DFT results

Within HSE06, the La–N complex (La_Zr–N_O) in monoclinic O₂Zr [P2₁/c] (charge -1, spin 1/2, on the O site with 4 Zr at a mean 2.21 Å, about C1 symmetry, nucleus: La with 6 O at 2.24 to 2.46 Å and 1 N at 2.44 Å, part of the defect, 2.44 Å from the atom with the most spin) (remark: this charge is never the stable one) is found to have a spin-up minus spin-down electron count in the atom's Voronoi cell of 0.051 electrons, a s-projected spin magnetization within the atom's PAW sphere of 0.005 electrons, a p contribution to the site's PAW-sphere spin magnetisation of 0.027 electrons, a Nd↑ − Nd↓ in the atom's PAW sphere of 0.013 electrons and a f-electron spin density integrated over the atomic PAW sphere of 0.007 electrons.
Within DD-PBE0 on HSE06 geometries, vanadium incorporated on the Si sublattice in 3C-CSi (3C polytype, charge 0, spin 1/2, about D2d symmetry, nucleus: V with 4 C at 1.96 Å, part of the defect and with the most spin) is found to have a spin-up minus spin-down electron count in the atom's Voronoi cell of 0.978 electrons.
Au on Si's site next to Bi on Si's site in diamond cubic Si [Fd-3m] (charge +1, spin 3/2, about C3v symmetry, nucleus: Bi with 3 Si at 2.62 Å and 1 Au at 2.75 Å, part of the defect, 2.75 Å from the atom with the most spin) was studied in HSE06 (remark: the ground state is unsure), where its spin-up minus spin-down electron count in the atom's Voronoi cell equals 0.224 electrons, its s-projected spin magnetization within the atom's PAW sphere equals 0.021 electrons, its p contribution to the site's PAW-sphere spin magnetisation equals 0.130 electrons and its Nd↑ − Nd↓ in the atom's PAW sphere equals 0.005 electrons.
Within DD-PBE0 on HSE06 geometries, the Li–S complex (Li_Al–S_N) in AlN (charge +1, spin 1, about Cs symmetry, nucleus: S with 3 Al at 2.22 to 2.25 Å and 1 Li at 2.27 Å, part of the defect, 3.03 Å from the atom with the most spin) is found to have a spin-up minus spin-down electron count in the atom's Voronoi cell of 0.115 electrons.
The Si–Si complex (Si_As–Si_As) in AsGa (charge -1, spin 1/2, about C2v symmetry, nucleus: Ga with 2 Si at 2.43 to 2.44 Å and 2 As at 2.46 Å, 2.43 Å from the atom with the most spin) was studied in HSE06 (remark: probably depends on the cell's size), where its spin-up minus spin-down electron count in the atom's Voronoi cell equals 0.090 electrons, its s-projected spin magnetization within the atom's PAW sphere equals -0.006 electrons, its p contribution to the site's PAW-sphere spin magnetisation equals 0.089 electrons and its Nd↑ − Nd↓ in the atom's PAW sphere equals 0.014 electrons.
A vanadium interstitial in Ge (at the measured lattice, charge +1, spin 2, about Td symmetry, nucleus: V with 10 Ge at 2.57 to 2.87 Å, part of the defect and with the most spin) was studied in PBEsol on HSE06 geometries (remark: not a gapped ground state in this method), where its spin-up minus spin-down electron count in the atom's Voronoi cell equals 2.442 electrons.
Within DD-PBE0 on HSE06 geometries, the Sr–H complex (Sr_Hf–Hᵢ) in polar orthorhombic HfO₂ [Pca2₁] (charge 0, spin 1/2, about C1 symmetry, nucleus: Hf with 7 O at 2.01 to 2.26 Å, 2.08 Å from the atom with the most spin) (remark: this charge is never the stable one; the electron may be partly the host's own) is found to have a spin-up minus spin-down electron count in the atom's Voronoi cell of -0.013 electrons.
Within r2SCAN on HSE06 geometries, Al on Sn's site next to Ta on Sn's site in rutile SnO2 [P42/mnm] (charge +1, spin 1/2, about Cs symmetry, nucleus: Sn with 6 O at 2.03 to 2.25 Å, 2.25 Å from the atom with the most spin) is found to have a spin-up minus spin-down electron count in the atom's Voronoi cell of -0.007 electrons.
N on O's site next to Sc on Hf's site in HfZrO4 [Pc] (polar orthorhombic phase, Hf and Zr in alternate (001) planes, charge +3, spin 1/2, on the O site with 2 Hf and 1 Zr at a mean 2.11 Å, about C1 symmetry, nucleus: Sc with 6 O at 1.96 to 2.25 Å and 1 N at 2.29 Å, part of the defect, 2.29 Å from the atom with the most spin) was studied in HSE06, where its spin-up minus spin-down electron count in the atom's Voronoi cell equals 0.011 electrons, its s-projected spin magnetization within the atom's PAW sphere equals -0.001 electrons and its Nd↑ − Nd↓ in the atom's PAW sphere equals 0.008 electrons.
Within PBEsol on HSE06 geometries, Ge incorporated on the Y sublattice in bixbyite O₃Y₂ (charge 0, spin 1/2, on the Y site with 6 O at a mean 2.28 Å, about C3 symmetry, nucleus: Y with 6 O at 2.18 to 2.36 Å, 4.22 Å from the atom with the most spin, mean of 3 alike) (remark: this charge is never the stable one) is found to have a spin-up minus spin-down electron count in the atom's Voronoi cell of 0.001 electrons.
Mn incorporated on the Si sublattice in zinc-blende Si₀.₅Ge₀.₅ (an ordered alloy, charge +1, spin 1, about Td symmetry, nucleus: Si with 4 Ge at 2.40 Å, 5.55 Å from the atom with the most spin, mean of 6 alike) was studied in PBEsol on HSE06 geometries (remark: may be spin-contaminated), where its spin-up minus spin-down electron count in the atom's Voronoi cell equals -0.002 electrons.
Within HSE06, Re incorporated on the Si sublattice in beta-N₄Si₃ [P6₃/m] (charge 0, spin 1/2, about Cs symmetry, nucleus: Si with 4 N at 1.72 to 1.74 Å, 3.31 Å from the atom with the most spin, mean of 2 alike) is found to have a spin-up minus spin-down electron count in the atom's Voronoi cell of 0.008 electrons, a s-projected spin magnetization within the atom's PAW sphere of 0.003 electrons, a p contribution to the site's PAW-sphere spin magnetisation of 0.004 electrons and a Nd↑ − Nd↓ in the atom's PAW sphere of 0.001 electrons.
Within HSE06, the Sr–vacancy complex (Sr_La–Vac_O) in hexagonal La₂O₃ [P3̄m1] (charge 0, spin 1/2, on the O site with 6 La at a mean 2.73 Å, about Cs symmetry, nucleus: La with 7 O at 2.35 to 2.73 Å, 5.52 Å from the atom with the most spin) is found to have a spin-up minus spin-down electron count in the atom's Voronoi cell of 0.001 electrons.
The Hf–Li complex (Hf_Ga–Li_Ga) in β-Ga₂O₃ [C2/m] (charge +1, spin 1, on the Ga site with 4 O at a mean 1.84 Å and the Ga site with 6 O at a mean 2.00 Å, about C1 symmetry, nucleus: Hf with 6 O at 2.02 to 2.15 Å, part of the defect, 4.85 Å from the atom with the most spin) was studied in r2SCAN on HSE06 geometries, where its spin-up minus spin-down electron count in the atom's Voronoi cell equals 0.000 electrons.
Ca on Al's site next to interstitial H in α-Al2O3 [R-3c] (charge +2, spin 1, about C1 symmetry, nucleus: Al with 6 O at 1.80 to 2.12 Å, 5.85 Å from the atom with the most spin) was studied in r2SCAN on HSE06 geometries, where its spin-up minus spin-down electron count in the atom's Voronoi cell equals -0.005 electrons.
Within PBEsol on HSE06 geometries, Ge incorporated on the P sublattice in GaP (charge 0, spin 1/2, about C1 symmetry, nucleus: Ge with 4 Ga at 2.38 to 2.52 Å, part of the defect and with the most spin) (remark: sensitive to the k-mesh) is found to have a spin-up minus spin-down electron count in the atom's Voronoi cell of 0.162 electrons.
Within DD-PBE0 on HSE06 geometries, W incorporated on the Ga sublattice in GaInO₄Zn [P2/m] (Ga and Zn ordered in rows, charge +2, spin 1/2, about Cs symmetry, nucleus: In with 6 O at 2.12 to 2.29 Å, 3.69 Å from the atom with the most spin, mean of 2 alike) (remark: sensitive to the k-mesh) is found to have a spin-up minus spin-down electron count in the atom's Voronoi cell of 0.002 electrons.
Within HSE06, vanadium incorporated on the Hf sublattice in hafnon (HfO₄Si) (charge 0, spin 1/2, about D2d symmetry, nucleus: Hf with 8 O at 2.11 to 2.27 Å, 3.58 Å from the atom with the most spin, mean of 4 alike) is found to have a spin-up minus spin-down electron count in the atom's Voronoi cell of 0.000 electrons.
The S–vacancy complex (S_O–Vac_O) in α-quartz O₂Si [P3₂21] (charge +1, spin 1/2, about C1 symmetry, nucleus: S with 2 Si at 2.10 Å, part of the defect, 2.1 Å from the atom with the most spin) was studied in HSE06 (remark: this charge is never the stable one), where its spin-up minus spin-down electron count in the atom's Voronoi cell equals 0.105 electrons, its s-projected spin magnetization within the atom's PAW sphere equals 0.013 electrons, its p contribution to the site's PAW-sphere spin magnetisation equals 0.062 electrons and its Nd↑ − Nd↓ in the atom's PAW sphere equals 0.004 electrons.
Fe on Ga's site next to Mg on Ga's site in wurtzite GaN [P63mc] (charge 0, spin 2, about Cs symmetry, nucleus: Ga with 4 N at 1.91 to 1.98 Å, 3.21 Å from the atom with the most spin, mean of 2 alike) was studied in r2SCAN on HSE06 geometries, where its spin-up minus spin-down electron count in the atom's Voronoi cell equals 0.009 electrons.
The Al–O complex (Al_Si–O_N) in sinoite (N₂OSi₂) (charge -1, spin 1/2, about C1 symmetry, nucleus: Si with 1 O at 1.62 Å and 2 N at 1.74 to 1.75 Å, with the most spin) was studied in HSE06 (remark: this charge is never the stable one), where its spin-up minus spin-down electron count in the atom's Voronoi cell equals 0.621 electrons, its s-projected spin magnetization within the atom's PAW sphere equals 0.099 electrons, its p contribution to the site's PAW-sphere spin magnetisation equals 0.166 electrons and its Nd↑ − Nd↓ in the atom's PAW sphere equals 0.020 electrons.